At the ωB97X-D3(BJ) level, gaseous NiMe2(tmeda) (name: dimethyl(tetramethylethylenediamine)nickel) shows a zero-point energy of 8.210 eV. According to DD-PBE0 on HSE06 geometries, a gold-for-germanium substitution in rutile GeO$_2$ (P4$_2$/mnm, no. 136) (charge 0, spin 1/2, about C2h symmetry, nucleus: Ge with 6 O at 1.82 to 1.93 Å, 2.94 Å from the atom with the most spin, mean of 2 alike) has a quadrupole coupling eQVzz/h of ⁷³Ge of -26.1 MHz and a net spin on the atom (in its Voronoi cell) of -0.001 electrons. According to binary-encounter-Bethe (BEB) theory on G0W0 levels//ωB97X-D3(BJ), gaseous P(NEtMe)2(OH) (name: bis(ethylmethylamino)(hydroxy)phosphine) (remark: not checked against measurements) has a total electron-impact ionization cross section at 10 eV of 0.615 Å², a total electron-impact ionization cross section at 12 eV of 1.56 Å², a total electron-impact ionization cross section at 15 eV of 4.13 Å², a total electron-impact ionization cross section at 20 eV of 10.3 Å², a total electron-impact ionization cross section at 30 eV of 19.3 Å² and a total electron-impact ionization cross section at 50 eV of 26.9 Å². At the HSE06 level, Te on As's site next to a vacancy of Ga in zinc-blende GaAs (F-43m) (charge 0, spin 1, about C3v symmetry, nucleus: Ga with 4 As at 2.44 to 2.47 Å, 2.44 Å from the atom with the most spin, mean of 3 alike) (remark: the ground state is unsure; probably depends on the cell's size; the isotropic part lacks core polarization) shows an isotropic ⁶⁹Ga hyperfine coupling a of -23.6 MHz and an axial ⁶⁹Ga hyperfine coupling b (A∥ = a + 2b) of 1.17 MHz. According to PBEsol on r²SCAN+rVV10 geometries, rutile-structured TiO$_2$ with Ti-site co-substitution of 2 Sc and 1 W per 16-f.u. supercell (most stable ordering identified (Cm), optimized at zero stress, undistorted rutile axes labeled so that a ≤ b) (remark: not checked against measurements; the rutile cell can't hold a distortion that may lower it) has a mean Born effective charge of Ti along a of 6.07 e, a mean Born effective charge of Ti along b of 6.07 e, a mean Born effective charge of Ti along c of 7.42 e, a mean Born effective charge of W along a of 8.46 e, a mean Born effective charge of W along b of 8.46 e and a mean Born effective charge of W along c of 8.81 e. According to r²SCAN-D4/SMD//B3LYP-D4 with 12 explicit outer waters, the aqueous half-reaction [Cu(NH3)2(H2O)4]³⁺ + e⁻ ⇌ [Cu(NH3)2(H2O)4]²⁺ (remark: the method's mean absolute error on like measurements is 0.30 V) has a standard reduction potential vs SHE of 1.73 V. According to r²SCAN+rVV10, the reaction SiH2Cl* → SiH2* + Cl* (further dissociation; following SiH2Cl2 → SiH2Cl* + Cl*; the grafted Si is bonded to three Co of the surface) on clean Co(0001) (surface supercell of 0.84 nm²) has a Si-Cl distance at the transition state (a bond that the reaction breaks) of 2.35 Å and a lower bound on the transition state's imaginary frequency of 84 cm-1. According to rev-vdW-DF2, the band of the O-H stretch of OH bonded to Hf and O (one mode per cell) at the reacting site after the step O-HfCl3* + H2O2 → O-HfCl2(OOH)* + HCl (earlier: HfCl4 binds at O-H and loses Cl as HCl) on alpha-cristobalite SiO$_2$ (101) surface carrying 4.9 × 10¹⁴ single silanols/cm² (simulation cell of 1.6 nm²) (remark: such values missed their lab check in r2SCAN+rVV10; the product may have lower forms) has a harmonic wavenumber of 3516 cm-1. At the transition-state theory on RPBE//r²SCAN+rVV10 level, the reaction O-H* + O-SiH2I* → (O)2SiH2* + HI (later ligand exchange; following O-H* + SiH2I2 → O-SiH2I* + HI; the grafted Si is bonded to one O of the surface) on amorphous InGaZnO4 with 6.9 OH per nm² (1.16 nm² cell) (remark: r2SCAN+rVV10 missed its lab check on barriers; one patch of a glass that a learned potential made; the forward barrier counts from a state in which a bond has already changed; the saddle may be that of another motion; this method's largest rise lies between other states) shows a log10 of the rate constant of crossing the barrier in s⁻¹ (from an intermediate, 100 °C) of 10.6, a log10 of the rate constant of crossing the barrier in s⁻¹ (from an intermediate, 200 °C) of 11.1, a log10 of the rate constant of crossing the barrier in s⁻¹ (from an intermediate, 300 °C) of 11.4 and a log10 of the rate constant of crossing the barrier in s⁻¹ (from an intermediate, 400 °C) of 11.7. At the harmonic transition-state theory on optB88-vdW//rev-vdW-DF2 level, the elementary step cyclo[C(CH$_3$)CH$_2$CH$_2$CH$_2$CH$_2$]* → cyclo[C(CH$_3$)CH$_2$CH$_2$CH$_2$CH]* + H* on D0₂₃-type ZrAl$_3$(110) with Al termination (remark: the same calculation in rev-vdW-DF2 missed its lab check on barriers) shows a log10 of the forward rate constant in s⁻¹ (200 °C) of 2.4, a log10 of the forward rate constant in s⁻¹ (300 °C) of 4.3, a log10 of the forward rate constant in s⁻¹ (400 °C) of 5.6 and a log10 of the backward rate constant in s⁻¹ (300 °C, per site at unit coverages) of 3.9. At the transition-state theory on rev-vdW-DF2//r²SCAN+rVV10 level, the reaction H* + H* → H2(g) (recombinative desorption) at two top atoms that face each other across a trough (In-H and Sb-H) on otherwise bare InSb(110) (surface supercell of 1.80 nm²) (remark: r2SCAN+rVV10 missed its lab check on barriers) shows a log10 of the rate constant of crossing the barrier in s⁻¹ (300 °C) of 9.2, a log10 of the rate constant of crossing the barrier in s⁻¹ (400 °C) of 9.7 and a log10 of the rate constant of crossing the barrier in s⁻¹ (500 °C) of 10.1. At the PBEsol ΔSCF on r²SCAN+rVV10 geometries level, a C atom (in CH3Zn; bonded to 3 H and Zn) of reacted ZnMe2 (split into CH3Zn (on Ge) and CH3 (on Si)) on H-terminated Si$_{0.5}$Ge$_{0.5}$(100)-(2×1) (one H per dimer atom) (coverage = 0.82/nm2) (remark: not checked against measurements; one random arrangement of the alloy; other products may be lower; a charge-transfer final state, so the main line may lie higher) shows a core-level C 1s binding-energy shift (relative to C bonded to 3 H and Zn in gaseous ZnMe2) of -1.04 eV.